First-principles data

Q: What does rev-vdW-DF2//r2SCAN+rVV10 give for SiMe3(NEt2) adsorbed on amorphous SiO2 with 4.1 F per nm² (molecular adsorption, coverage 0.69 nm⁻²) (remark: not checked against measurements; one small patch, and a learned potential made the glass; the surface is metastable, as it has a lower form)?
A: The adsorption energy (negative if bound) is -0.57 eV.

Q: What does RPBE-D3//r2SCAN+rVV10 give for Al(NMe2)3 adsorbed on Si(100)-(2×1), with one H on each dimer atom (molecular adsorption, coverage 0.85 nm⁻²) (remark: not checked against measurements; counts from the monomer, though the vapour can be largely dimers; at best metastable, as a reacted form is lower in r2SCAN+rVV10)?
A: The adsorption energy (negative if bound) is -0.58 eV.

Q: What does ωB97M-V//r2SCAN+rVV10 give for W(CO)6 adsorbed at the fluorinated (0001) face of α-Al2O3, 15.3 bridging F per square nanometre (molecular adsorption, coverage 0.73 nm⁻²) (remark: not checked against measurements)?
A: The adsorption energy (negative if bound) is -0.41 eV.

Q: What does ωB97M-V//r2SCAN+rVV10 give for SiI4/fluorinated m-HfO2(-111) (18.3 F nm⁻²) (molecular adsorption, coverage 0.76 nm⁻²) (remark: not checked against measurements; the surface is metastable, as it has a lower form)?
A: The adsorption energy (negative if bound) is -0.68 eV.

Q: What does RPBE-D3//r2SCAN+rVV10 give for AlMe3 adsorbed on InP(100)-(2×2), ending in P dimers with one H each (coverage 0.72 per nm², intact) (remark: not checked against measurements; counts from the monomer, though the vapour can be largely dimers; at best metastable, as a reacted form is lower in r2SCAN+rVV10)?
A: The adsorption energy (negative if bound) is -1.01 eV.

Q: What does optB88-vdW//rev-vdW-DF2 give for MoO2(acac)2 adsorbed on Mo(110) precovered with 11.4 Si per nm² (1.75 nm² cell, acac: acetylacetonate) (remark: the same calculation in rev-vdW-DF2 missed its lab check on clean surfaces)?
A: The adsorption energy (negative if bound) is -3.35 eV.

Q: What does rev-vdW-DF2 give for ZnEt2 adsorbed on Ru(0001), with a full layer of H in fcc hollows (coverage 0.63 per nm², intact) (remark: not checked against measurements)?
A: The adsorption energy (negative if bound) is -0.51 eV.

Q: What does r2SCAN+rVV10 give for pyridine adsorbed on bare AlN(10-10) (molecular adsorption, coverage 1.08 nm⁻²) (remark: not checked against measurements)?
A: The adsorption energy (negative if bound) is -1.96 eV.